- InGaZnO4 in a low-density amorphous state at 5.24 g/cm³, O vacancy (charge +1; the missing O was bonded to 2 Ga and 1 Zn; nearest metals Ga at 1.7 Å, Ga at 1.8 Å, Zn at 3.3 Å, Ga at 3.9 Å and In at 3.9 Å): LAK on r²SCAN geometries (remark: not checked against measurements; a learned potential made the glass; this form is never the stable one in HSE06) standard deviation of the whole ESR pattern from In, Ga and H hyperfine splittings 73.8 mT, standard deviation of the whole ESR pattern from In, Ga and H hyperfine splittings (without the nucleus that adds most) 13.1 mT, participation ratio of the spin (as a share of a cell of about 170 atoms) 0.042